r2SCAN+rVV10 gives the (0001) surface of SnCaSe2 (space group R-3m) (remark: may be polar) a surface energy σ of 1.69 J m⁻². r²SCAN gives the (101) surface of Ag16Ge7O24P (space group P1) a surface energy σ of 0.72 J m⁻². r²SCAN predicts that the (1-34) surface of Mg8Hg3CdS12 (space group P1) has a surface energy σ of 0.55 J m⁻². r²SCAN predicts that the (11-20) surface of Ga2ZnSc3 (space group P-3m1) has a surface energy σ of 1.35 J m⁻². r²SCAN gives the (10-10) surface of Be2Pd3Li3 (space group P-62m) (another cut) a surface energy σ of 1.07 J m⁻². r²SCAN gives the (20-21) surface of Ti2GaC MAX phase (space group P63/mmc) a surface energy σ of 2.13 J m⁻². r²SCAN predicts that the (105) surface of BaAl2Si2 (space group I4/mmm) has a surface energy σ of 0.65 J m⁻². r²SCAN gives the (13-1) surface of Sn2AgSb3 (space group Cc) a surface energy σ of 0.44 J m⁻². GGA-PBEsol predicts that the (100) surface of Sc2Au (space group Pnma) has a surface energy σ of 1.49 J m⁻². r²SCAN gives the (100) surface of Ga7InAg16B8Se32 (space group I-4) a surface energy σ of 0.93 J m⁻². r²SCAN predicts that the (001) surface of Zr2MgO5 (space group Cmcm) has a surface energy σ of 1.12 J m⁻². r²SCAN gives the (10-14) surface of Tl3Pt2 (space group R-3c) (remark: perhaps lowered by a distortion) a surface energy σ of 0.51 J m⁻². r2SCAN+rVV10 gives the (010) surface of RbTlS4 (space group P1) a surface energy σ of 0.22 J m⁻². r²SCAN predicts that the (311) surface of FeGe (space group C2/m) has a surface energy σ of 1.26 J m⁻². r2SCAN+rVV10 predicts that the (10-1) surface of HgNa2SiTe4 (space group C2) has a surface energy σ of 0.40 J m⁻². GGA-PBEsol gives the (20-21) surface of Cu2OsHf3 (space group P-3m1) a surface energy σ of 2.21 J m⁻². r²SCAN gives the (011) surface of Cr7Sr8TeO32 (space group P1) (no spin) a surface energy σ of 0.39 J m⁻². r²SCAN predicts that the (11-20) surface of RbGa7 (space group R-3m) has a surface energy σ of 0.67 J m⁻². r²SCAN gives the (100) surface of La2Pd2O5 (space group P42/m) a surface energy σ of 1.17 J m⁻². r²SCAN predicts that the (110) surface of Mo2NiP (space group I-42m) (no spin) has a surface energy σ of 1.33 J m⁻². r²SCAN predicts that the (11-21) surface of TiZrHf6 (space group P-6m2) has a surface energy σ of 2.12 J m⁻². r²SCAN predicts that the (100) surface of ZnTa4B (space group P4/mcc) has a surface energy σ of 2.57 J m⁻². r²SCAN predicts that the (10-11) surface of Ta2FeBa3O9 (space group P-3m1) has a surface energy σ of 1.12 J m⁻². RPBE predicts that the (100) surface of AlCo4Fe3 (space group P4/mmm) has a surface energy σ of 2.10 J m⁻². r²SCAN gives the (001) surface of Zr4Zn2O (space group C2/m) a surface energy σ of 1.81 J m⁻². r²SCAN gives the (001) surface of LaNi2Al5 (space group Immm) (no spin) a surface energy σ of 1.57 J m⁻². r²SCAN predicts that the (112) surface of Sn2Ni2NbSc (space group I-42d) (no spin) has a surface energy σ of 1.84 J m⁻². r2SCAN+rVV10 predicts that the (001) surface of Bi3TeS6 (space group P-1) has a surface energy σ of 0.34 J m⁻². r²SCAN gives the (100) surface of rubidium aluminate (RbAlO2) (space group Fd-3m) a surface energy σ of 1.23 J m⁻². r²SCAN predicts that the (0001) surface of HfSc4N4 (space group R-3m) has a surface energy σ of 1.61 J m⁻². r²SCAN predicts that the (001) surface of Ag2PdY (space group I4/mmm) has a surface energy σ of 1.19 J m⁻². Experimentally, TiO2 (rutile, P42/mnm) has a mean surface energy of 2.2 J/m² (surface enthalpy). r²SCAN gives the (301) surface of rutile titanium dioxide a surface energy σ of 1.09 J m⁻².